Computed values

Task: estimate the PBEsol+U result for Ba2O6SnTi (space group Fm-3m).
Answer: energy relative to the Amm2 phase -16.42 meV/atom

Q: What does DFT-LDA give for K2NbO6Ta (space group Fm-3m) (remark: doubtful: it includes the strain energy of another functional's geometry)?
A: The energy relative to the Amm2 phase is -4.54 meV/atom.

Q: What does MACE-MPA-0 (machine-learned potential) give for lead zirconate titanate 50/50 (space group P4mm) (remark: doubtful: it relaxed to a cell whose proportions differ from the given one's by over 8%)?
A: The energy relative to the Amm2 phase is -10.98 meV/atom.

Q: What does DFT (PBE) give for BaCaO6Zr2 (space group P4/mmm)?
A: The energy relative to the Amm2 phase is 21.26 meV/atom.